| Compound | Space group | Theory | Remark | Magnetic moment [Bohr magnetons per atom] |
|---|---|---|---|---|
| Ga2TaO3 | P21/c, No. 14 | r²SCAN | - | 0.00 |
| Ti3O5 (trititanium pentoxide) | P-1, No. 2 | r²SCAN+U | the magnetic order is undecided | 0.12 |